| Compound | Case | Functional | Remark | TS Mo···O distance (bond cleavage) [Å] | Magnitude of the TS imaginary frequency with the slab atoms held fixed [cm^-1] | net Bader charge of the adsorbate at the transition state [e] | ΔZPE‡ (forward) [eV] |
|---|---|---|---|---|---|---|---|
| MoO2Cl* → MoOCl* + O* step on Mo3Si(110) with Si termination and 8.9 O per nm² preadsorbed | 1.35 nm² cell | rev-vdW-DF2 | the layer has a lower arrangement that the search missed; the barrier may be far too high, as the path may not begin at the reactant's lowest pose; the surface itself rearranges; the layer rearranges into a higher form than its reference, and a lower one may exist | 2.57 | 191 | -2.03 | -0.02 |